Calculated properties

Within r2SCAN, Au3Ba6SbAs2 [Immm, orthorhombic] is found to have a Hill shear modulus of 21.12 GPa, a Young's modulus E in the Hill approximation of 53.28 GPa, an E_mix (ref. Ba2AuSb and Ba2AuAs, both Fm-3m) of 0.883 meV per atom, a polycrystalline Poisson's ratio ν (Hill average) of 0.261, a longitudinal acoustic velocity (polycrystalline average) of 3.034 km s⁻¹ and a v_t (polycrystal) of 1.725 km s⁻¹.
Within r2SCAN, BeMgSi2As4 [I-4, tetragonal] is found to have a Hill shear modulus of 43.73 GPa, a Young's modulus E in the Hill approximation of 109.6 GPa, an elastic stiffness coefficient c11 of 115.2 GPa, an elastic stiffness coefficient c12 of 50.78 GPa, an elastic stiffness coefficient c13 of 55.05 GPa and an elastic stiffness coefficient c33 of 115.0 GPa.
Within PBEsol, Al2MgSe2Te2 [C2, monoclinic] is found to have a Hill shear modulus of 16.91 GPa, a Young's modulus E in the Hill approximation of 43.27 GPa, a maximum zone-centre vibrational frequency of the computational cell of 356.3 cm⁻¹, a polycrystalline Poisson's ratio ν (Hill average) of 0.279, a longitudinal acoustic velocity (polycrystalline average) of 3.664 km s⁻¹ and a v_t (polycrystal) of 2.029 km s⁻¹.
Within SevenNet-0 (machine-learned potential), Sc3Ti5N8 [R-3m] is found to have a Hill shear modulus of 116.2 GPa, a Young's modulus E in the Hill approximation of 300.3 GPa, an elastic stiffness coefficient c11 of 391.7 GPa, an elastic stiffness coefficient c12 of 158.2 GPa, an elastic stiffness coefficient c13 of 177.9 GPa and an elastic stiffness coefficient c33 of 357.4 GPa.
Pd7CuAs2 [I4/mmm] was studied in PET-OMAD-S (machine-learned potential), where its Hill shear modulus equals 48.00 GPa, its Young's modulus E in the Hill approximation equals 131.2 GPa, its elastic stiffness coefficient c11 equals 219.9 GPa, its elastic stiffness coefficient c12 equals 123.6 GPa, its elastic stiffness coefficient c13 equals 147.2 GPa and its elastic stiffness coefficient c33 equals 196.9 GPa.
Ga4CuCo5 [P4/mmm, tetragonal] was studied in MACE-MPA-0 (machine-learned potential), where its Hill shear modulus equals 74.27 GPa, its Young's modulus E in the Hill approximation equals 195.8 GPa, its elastic stiffness coefficient c11 equals 232.7 GPa, its elastic stiffness coefficient c12 equals 151.8 GPa, its elastic stiffness coefficient c13 equals 153.0 GPa and its elastic stiffness coefficient c33 equals 232.4 GPa.
CdPb2STe2 [P-3m1, trigonal] was studied in PBEsol, where its Hill shear modulus equals 21.27 GPa, its Young's modulus E in the Hill approximation equals 56.32 GPa, its elastic stiffness coefficient c11 equals 83.04 GPa, its elastic stiffness coefficient c12 equals 38.97 GPa and its elastic stiffness coefficient c13 equals 41.62 GPa.
CoPd7Pt [Imm2] was studied in PET-OMat-S (machine-learned potential), where its Hill shear modulus equals 54.62 GPa, its Young's modulus E in the Hill approximation equals 147.8 GPa, its maximum zone-centre vibrational frequency of the computational cell equals 203.2 cm⁻¹, its polycrystalline Poisson's ratio ν (Hill average) equals 0.353, its longitudinal acoustic velocity (polycrystalline average) equals 4.411 km s⁻¹ and its v_t (polycrystal) equals 2.102 km s⁻¹.
Within PET-OMat-S (machine-learned potential), Ru6WTi4Ta [Imm2, orthorhombic] is found to have a Hill shear modulus of 79.91 GPa, a Young's modulus E in the Hill approximation of 214.2 GPa, a maximum zone-centre vibrational frequency of the computational cell of 278.9 cm⁻¹, an E_mix (ref. Ta5WRu6 and Ti5WRu6, both Immm) of 21.30 meV per atom, a polycrystalline Poisson's ratio ν (Hill average) of 0.340 and a longitudinal acoustic velocity (polycrystalline average) of 5.533 km s⁻¹.
ZnPdAgCa2 [C2/c, monoclinic] was studied in PET-OMat-S (machine-learned potential), where its Hill shear modulus equals 20.40 GPa, its Young's modulus E in the Hill approximation equals 53.90 GPa, its maximum zone-centre vibrational frequency of the computational cell equals 188.8 cm⁻¹, its E_mix (ref. Ca2Pd2Zn and Ca2Ag2Zn, both Immm) equals 4.097 meV per atom, its polycrystalline Poisson's ratio ν (Hill average) equals 0.321 and its longitudinal acoustic velocity (polycrystalline average) equals 3.860 km s⁻¹.
Within MACE-MPA-0 (machine-learned potential), Cr2Ti3Hf2N7 [R3m] is found to have a Hill shear modulus of 118.5 GPa, a Young's modulus E in the Hill approximation of 305.0 GPa, an elastic stiffness coefficient c11 of 397.3 GPa, an elastic stiffness coefficient c12 of 159.0 GPa, an elastic stiffness coefficient c13 of 162.2 GPa and an elastic stiffness coefficient c33 of 381.4 GPa.
Zn2CuRu [Fm-3m, cubic] was studied in PET-OMat-S (machine-learned potential), where its Hill shear modulus equals 47.80 GPa, its Young's modulus E in the Hill approximation equals 129.6 GPa, its elastic stiffness coefficient c11 equals 172.9 GPa, its elastic stiffness coefficient c12 equals 138.4 GPa, its elastic stiffness coefficient c44 equals 91.73 GPa and its polycrystalline Poisson's ratio ν (Hill average) equals 0.356.
Zn3Pt [Pmmn, orthorhombic] was studied in MACE-MPA-0 (machine-learned potential), where its Hill shear modulus equals 39.83 GPa, its Young's modulus E in the Hill approximation equals 107.9 GPa, its polycrystalline Poisson's ratio ν (Hill average) equals 0.354, its longitudinal acoustic velocity (polycrystalline average) equals 3.959 km s⁻¹, its v_t (polycrystal) equals 1.879 km s⁻¹ and its Debye temperature derived from elastic moduli equals 258.7 K.
AuPt2Fe [P4/mmm, tetragonal] was studied in EAM (force field) (remark: doubtful: it relaxed to a cell whose proportions differ from the given one's by over 8%), where its Hill shear modulus equals 47.27 GPa, its Young's modulus E in the Hill approximation equals 132.3 GPa, its elastic stiffness coefficient c11 equals 314.7 GPa, its elastic stiffness coefficient c12 equals 185.2 GPa, its elastic stiffness coefficient c13 equals 204.4 GPa and its elastic stiffness coefficient c33 equals 212.8 GPa.
GaZnMg [C2/m, monoclinic] was studied in PET-MAD-S 1.6 (machine-learned potential), where its Hill shear modulus equals 19.80 GPa, its Young's modulus E in the Hill approximation equals 53.80 GPa, its polycrystalline Poisson's ratio ν (Hill average) equals 0.358, its longitudinal acoustic velocity (polycrystalline average) equals 4.221 km s⁻¹, its v_t (polycrystal) equals 1.983 km s⁻¹ and its Debye temperature derived from elastic moduli equals 255.8 K.
Within PBEsol, Pb4SnS2Se3 [Cm] (remark: doubtful: it relaxed to a cell whose proportions differ from the given one's by over 8%) is found to have a Hill shear modulus of 31.42 GPa, a Young's modulus E in the Hill approximation of 79.40 GPa, an elastic stiffness coefficient c11 of 95.82 GPa, an elastic stiffness coefficient c12 of 28.64 GPa, an elastic stiffness coefficient c13 of 43.63 GPa and an elastic stiffness coefficient c33 of 80.56 GPa.
Al2Ga2In2P3Sb2As [P1, triclinic] was studied in PET-OMat-S (machine-learned potential), where its Hill shear modulus equals 29.40 GPa, its Young's modulus E in the Hill approximation equals 74.62 GPa, its maximum zone-centre vibrational frequency of the computational cell equals 344.6 cm⁻¹, its E_mix (ref. In4Al2P3Sb2As and Ga4Al2P3Sb2As, both R3) equals 25.43 meV per atom, its polycrystalline Poisson's ratio ν (Hill average) equals 0.269 and its theoretical Vickers hardness (H_v, empirical model) equals 4.439 GPa.
Zn2Hg3CdS6 [P3m1, trigonal] was studied in PBEsol, where its Hill shear modulus equals 19.80 GPa, its Young's modulus E in the Hill approximation equals 53.87 GPa, its elastic stiffness coefficient c11 equals 87.06 GPa and its elastic stiffness coefficient c12 equals 50.87 GPa.
Within PBEsol, CuCsS [Cmcm, orthorhombic] is found to have a Hill shear modulus of 7.01 GPa, a Young's modulus E in the Hill approximation of 18.61 GPa, a polycrystalline Poisson's ratio ν (Hill average) of 0.327, a longitudinal acoustic velocity (polycrystalline average) of 2.646 km s⁻¹ and a v_t (polycrystal) of 1.341 km s⁻¹.
Hg2BeCdTe4 [I-42m, tetragonal] was studied in vdW-DF2, where its Hill shear modulus equals 13.24 GPa, its Young's modulus E in the Hill approximation equals 34.85 GPa, its elastic stiffness coefficient c11 equals 43.42 GPa, its elastic stiffness coefficient c12 equals 26.26 GPa, its elastic stiffness coefficient c13 equals 25.79 GPa and its elastic stiffness coefficient c33 equals 41.98 GPa.
Within PET-OMAD-S (machine-learned potential), Ti8In2C3N3 [P-3m1] is found to have a Hill shear modulus of 110.6 GPa, a Young's modulus E in the Hill approximation of 273.1 GPa, an elastic stiffness coefficient c11 of 328.4 GPa, an elastic stiffness coefficient c12 of 96.09 GPa, an elastic stiffness coefficient c13 of 102.0 GPa and an elastic stiffness coefficient c33 of 289.5 GPa.
Within r2SCAN, GaCuZnBeSe4 [I-4, tetragonal] is found to have a Hill shear modulus of 36.30 GPa, a Young's modulus E in the Hill approximation of 93.24 GPa, a maximum zone-centre vibrational frequency of the computational cell of 468.3 cm⁻¹, a polycrystalline Poisson's ratio ν (Hill average) of 0.284, a longitudinal acoustic velocity (polycrystalline average) of 4.802 km s⁻¹ and a v_t (polycrystal) of 2.637 km s⁻¹.
Nb3V2Ru3 [Amm2] was studied in PET-OMat-S (machine-learned potential), where its Hill shear modulus equals 82.92 GPa, its Young's modulus E in the Hill approximation equals 221.0 GPa, its maximum zone-centre vibrational frequency of the computational cell equals 262.8 cm⁻¹, its E_mix (ref. V5Ru3 and Nb5Ru3, both Cmmm) equals 32.02 meV per atom, its polycrystalline Poisson's ratio ν (Hill average) equals 0.333 and its longitudinal acoustic velocity (polycrystalline average) equals 5.990 km s⁻¹.
Within PET-MAD-S 1.6 (machine-learned potential), ZnCd3Ge2Pb2As8 [C2, monoclinic] is found to have a Hill shear modulus of 25.29 GPa, a Young's modulus E in the Hill approximation of 66.03 GPa, a maximum zone-centre vibrational frequency of the computational cell of 257.6 cm⁻¹, an E_mix (ref. Zn2GePbAs4 and Cd2GePbAs4, both I-42m) of 4.966 meV per atom, a polycrystalline Poisson's ratio ν (Hill average) of 0.305 and a longitudinal acoustic velocity (polycrystalline average) of 3.859 km s⁻¹.